Zr5Al2C3 (space group C2/m), B substituting for C (site 2 of 2), 1 in 9 by PBE (remark: doubtful: it includes the strain energy of another functional's geometry) -> ΔE$_{sub}$ 1.25 eV
wurtzite lithium fluoride, H$_{F}$, site fraction 1/18 by PW91 (remark: doubtful: it includes the strain energy of another functional's geometry) -> ΔE$_{sub}$ 5.30 eV
CuPt-ordered In$_2$AsSb, Zn$_{In}$ (next to 3 As and 1 Sb), site fraction 1/14 by PBEsol -> ΔE$_{sub}$ 0.38 eV
β-Ge3N4 (space group P63/m), Al substituting for Ge, 1 in 12 by PBE -> ΔE$_{sub}$ -1.35 eV
In$_3$Ga$_3$P$_2$Sb$_4$ (space group No. 3), Sn$_{In}$ (next to 4 Sb), site fraction 1/6 by PET-MAD-S 1.6+D3(BJ) (machine-learned potential) -> ΔE$_{sub}$ 0.51 eV
wurtzite lithium bromide, Cu$_{Li}$, site fraction 1/18 by LDA (remark: doubtful: it includes the strain energy of another functional's geometry) -> ΔE$_{sub}$ 2.92 eV
YScSiO$_5$ (space group No. 5), F$_{O}$ (site 3 of 10), site fraction 1/20 by PBEsol -> ΔE$_{sub}$ 2.17 eV
PaIr3 (space group P4/mmm), Ag substituting for Ir (site 2 of 2), under +2.4% of biaxial strain in the (001) plane, 1 in 24 by PET-OMat-S (machine-learned potential) -> ΔE$_{sub}$ 1.46 eV
MgB$_2$TiO$_6$ (space group No. 148), Zr$_{Ti}$, site fraction 1/4 by PBE -> ΔE$_{sub}$ -1.10 eV
Na3AgIn2 (space group Fd-3m), Zn substituting for Ag, 1 in 4 by optB88-vdW (remark: doubtful: it includes the strain energy of another functional's geometry) -> ΔE$_{sub}$ 0.22 eV
Ga$_4$Al$_3$As$_7$ (space group No. 8), Si$_{Al}$ (site 2 of 3), site fraction 1/6 by PBE (remark: doubtful) -> ΔE$_{sub}$ 1.65 eV
Si$_3$C$_2$Ge (space group No. 25), B$_{Si}$ (site 2 of 4), site fraction 1/12 by AM05 (remark: doubtful: it includes the strain energy of another functional's geometry) -> ΔE$_{sub}$ 0.30 eV
aluminium oxide (space group No. 160), Zn$_{Al}$ (6-fold site), site fraction 1/14 by WC (remark: doubtful: it includes the strain energy of another functional's geometry) -> ΔE$_{sub}$ 5.04 eV
3R-silver aluminum oxide, Sc$_{Al}$, site fraction 1/7 by PBEsol (remark: doubtful: it includes the strain energy of another functional's geometry) -> ΔE$_{sub}$ -1.01 eV
Sn$_2$GeSi$_3$N$_8$ (space group No. 5), In$_{Si}$ (site 1 of 2), site fraction 1/6 by PBE (remark: doubtful) -> ΔE$_{sub}$ 4.38 eV
Na$_2$Pt (space group No. 63), Au$_{Pt}$, 1-in-8 doping, with +1.5% equibiaxial strain parallel to (10-10) by PBE -> ΔE$_{sub}$ -0.95 eV